transition-state theory on RPBE run on a single Al adatom at an A step (with a square microfacet) of Ni(111) (remark: the same calculation in r2SCAN+rVV10 missed its lab check on barriers) finished: downhill hop rate across the step edge, per path, 25 °C = 120000 s⁻¹, downhill hop rate across the step edge, per path, 100 °C = 3.7e+06 s⁻¹, downhill hop rate across the step edge, per path, 250 °C = 1.9e+08 s⁻¹, downhill hop rate across the step edge, per path, 400 °C = 1.7e+09 s⁻¹
transition-state theory on PBEsol with r2SCAN+rVV10's prefactor run on isolated W adatom at the A step of stepped Ir(111) (square microfacet) (remark: the same calculation in r2SCAN+rVV10 missed its lab check on barriers) finished: downhill hop rate across the step edge, per path, 25 °C = 1e-09 s⁻¹, downhill hop rate across the step edge, per path, 100 °C = 2.1e-05 s⁻¹, downhill hop rate across the step edge, per path, 250 °C = 1.8 s⁻¹, downhill hop rate across the step edge, per path, 400 °C = 940 s⁻¹
transition-state theory on RPBE with PBEsol's prefactor run on isolated Al(ads) at step B (triangular microfacet) of Pt(111) (remark: the same calculation in r2SCAN+rVV10 missed its lab check on barriers; the program warned about an electronic state) finished: downhill hop rate across the step edge, per path, 25 °C = 3.2e+06 s⁻¹, downhill hop rate across the step edge, per path, 100 °C = 5.5e+07 s⁻¹, downhill hop rate across the step edge, per path, 250 °C = 1.4e+09 s⁻¹, downhill hop rate across the step edge, per path, 400 °C = 8.4e+09 s⁻¹
transition-state theory on r2SCAN+rVV10 run on isolated Mg adatom at the A step of stepped Zn(0001) (square microfacet) (remark: this method missed its lab check on barriers; only a scale, as the barrier is under 3 kT) finished: downhill hop rate across the step edge, per path, 25 °C = 3.4e+11 s⁻¹, downhill hop rate across the step edge, per path, 100 °C = 4.5e+11 s⁻¹, downhill hop rate across the step edge, per path, 250 °C = 6.3e+11 s⁻¹, downhill hop rate across the step edge, per path, 400 °C = 7.5e+11 s⁻¹
transition-state theory on RPBE with r2SCAN+rVV10's prefactor run on isolated Au(ads) at step B (triangular microfacet) of Mg(0001) (remark: the same calculation in r2SCAN+rVV10 missed its lab check on barriers; the adatom is metastable, as it's lower once it enters or rearranges the surface) finished: downhill hop rate across the step edge, per path, 25 °C = 3.8e+08 s⁻¹, downhill hop rate across the step edge, per path, 100 °C = 2e+09 s⁻¹, downhill hop rate across the step edge, per path, 250 °C = 1.4e+10 s⁻¹, downhill hop rate across the step edge, per path, 400 °C = 4e+10 s⁻¹